Simulation summary

1. Na6Sn2Zn (C2/m): DFT-PBE DOS within ~0.2 eV of E_F 0.115 states/eV per atom
2. Ag2MnN2 (P-3m1): PW91 DOS within ~0.2 eV of E_F 0.323 states/eV per atom, spin polarization around the Fermi energy 30.96 %, maximum atom-resolved spin moment 2.650 Bohr magnetons
3. rock-salt NTa: DFT-PBEsol (remark: doubtful) DOS within ~0.2 eV of E_F 0.361 states/eV per atom
4. La2MoN4V (P-6m2), (0001) in-plane biaxial strain of +2%: DFT-PBEsol DOS within ~0.2 eV of E_F 0.396 states/eV per atom, strain energy per atom 8.284 meV per atom, half-trace of the in-plane stress tensor (compression negative) 5.191 GPa
5. MoN2Ti (P-6m2): WC DOS within ~0.2 eV of E_F 0.599 states/eV per atom, ⟨v_F⟩ 2.574 10⁵ m/s
6. Al2CuRu3 (P-3m1), in the NbRu3Al2 lattice: PBE+SOC DOS within ~0.2 eV of E_F 1.236 states/eV per atom
7. AlCMoTi (P-3m1), external pressure of 4 GPa: DFT-r2SCAN DOS within ~0.2 eV of E_F 0.290 states/eV per atom
8. FeNbS4 (P-6m2): DFT-r2SCAN DOS within ~0.2 eV of E_F 0.492 states/eV per atom, spin polarization around the Fermi energy -20.97 %, maximum atom-resolved spin moment 2.534 Bohr magnetons
9. FeZr2 (I4/mcm): DFT (LDA) DOS within ~0.2 eV of E_F 1.007 states/eV per atom
10. AuScZn (Cmcm), in the ScPdZn lattice: DFT-PBEsol DOS within ~0.2 eV of E_F 0.430 states/eV per atom
11. GeSi3Ti3V (Pm), (010) in-plane biaxial strain of +1%: DFT-PBEsol DOS within ~0.2 eV of E_F 0.636 states/eV per atom, strain energy per atom 1.575 meV per atom, half-trace of the in-plane stress tensor (compression negative) 1.852 GPa
12. Nb2Al2CN3 (Cmmm): DFT-PBEsol DOS within ~0.2 eV of E_F 0.246 states/eV per atom
13. ordered Zr0.5Ti0.5N (R-3m): DFT-PBE DOS within ~0.2 eV of E_F 0.410 states/eV per atom
14. Al2CoRu (P4/mmm): DFT-PBE DOS within ~0.2 eV of E_F 0.575 states/eV per atom, ⟨v_F⟩ 3.823 10⁵ m/s, polycrystalline shear modulus in the Voigt-Reuss-Hill approximation 110.2 GPa, modulus of elasticity (Hill average) 276.6 GPa, elastic tensor component C11 302.4 GPa, elastic tensor component C12 122.1 GPa
15. ScTaBi2Cl2 (P2/m), at 4 GPa: r2SCAN+SOC DOS within ~0.2 eV of E_F 0.496 states/eV per atom
16. PbSe2Zn (R-3m): DFT (LDA) DOS within ~0.2 eV of E_F 0.072 states/eV per atom, polycrystalline shear modulus in the Voigt-Reuss-Hill approximation 27.55 GPa, modulus of elasticity (Hill average) 73.29 GPa, elastic tensor component C11 101.9 GPa, elastic tensor component C12 56.74 GPa, elastic tensor component C13 54.98 GPa
17. InO4Sb3Se2 (Amm2), external pressure of 4 GPa: DFT-PBE DOS within ~0.2 eV of E_F 0.075 states/eV per atom
18. AgBiO3 (R-3): DFT-r2SCAN DOS within ~0.2 eV of E_F 0.650 states/eV per atom
19. Sc4C3N (Pm-3m): DFT (LDA) DOS within ~0.2 eV of E_F 0.570 states/eV per atom
20. RuNi3 (Pmmn), +1.12% shear strain between [001] and [100]: DFT (LDA) DOS within ~0.2 eV of E_F 1.750 states/eV per atom, strain energy per atom 0.326 meV per atom, tangential stress 0.865 GPa
21. LiNbNCl (P-6m2), at 3 GPa: DFT-PBE DOS within ~0.2 eV of E_F 0.499 states/eV per atom
22. GaN (P-6m2): DFT-PBE DOS within ~0.2 eV of E_F 0.270 states/eV per atom, ⟨v_F⟩ 4.953 10⁵ m/s, E − E_WZ 948.7 meV per atom
23. HgRuAs2 (R3m): DFT-PBEsol DOS within ~0.2 eV of E_F 0.814 states/eV per atom, ⟨v_F⟩ 3.702 10⁵ m/s
24. Co3Ru3TaW (P4mm): DFT-r2SCAN DOS within ~0.2 eV of E_F 0.779 states/eV per atom
25. MnFePd3Ni3 (Amm2), +1.5% biaxial strain in the (001) plane: RPBE DOS within ~0.2 eV of E_F 0.733 states/eV per atom, spin polarization around the Fermi energy -53.67 %, maximum atom-resolved spin moment 3.772 Bohr magnetons, strain energy per atom 3.252 meV per atom, half-trace of the in-plane stress tensor (compression negative) 2.577 GPa
26. MoReSSe3, 2D sheet, uniaxial strain of -1.2% parallel to the shortest primitive vector: DFT (LDA) DOS within ~0.2 eV of E_F 0.425 states/eV per atom
27. CNNbTa (Pm): DFT-r2SCAN DOS within ~0.2 eV of E_F 0.518 states/eV per atom
28. Ge2Si2TaZr3 (Pm): optB88-vdW DOS within ~0.2 eV of E_F 0.439 states/eV per atom
29. AgAuSn (R3m): DFT-r2SCAN DOS within ~0.2 eV of E_F 0.351 states/eV per atom
30. IrRh2Sn (I4/mmm), +2.4% uniaxial strain along [001]: MS2 DOS within ~0.2 eV of E_F 1.099 states/eV per atom, ⟨v_F⟩ 2.405 10⁵ m/s
31. FeMnO2 (I4_1/amd): AM05 DOS within ~0.2 eV of E_F 0.723 states/eV per atom, spin polarization around the Fermi energy -45.87 %, maximum atom-resolved spin moment 4.215 Bohr magnetons
32. Heusler Ag2InLi: optB88-vdW DOS within ~0.2 eV of E_F 0.284 states/eV per atom, ⟨v_F⟩ 12.18 10⁵ m/s, polycrystalline shear modulus in the Voigt-Reuss-Hill approximation 15.75 GPa, modulus of elasticity (Hill average) 43.60 GPa, elastic tensor component C11 68.48 GPa, elastic tensor component C12 59.98 GPa